Computed values

formula	symmetry	theory	theoretical energy gap [eV]
Zn2CdTe3	Cmc21	RS-DDH	1.90
C12H8AgN5O3	C2	HSEsol	3.10